Simulation summary

Within DFT (PBE), LaAl2Sb2 (P-3m1) (on the lattice of LaAl2Ge2) is found to have an electronic density of states near the Fermi level (within about 0.2 eV) of 0.597 states/eV per atom.
GaAl₂P₃ (I4̄m2) was studied in HSE06@PBE, where its theoretical band gap E_g equals 2.27 eV.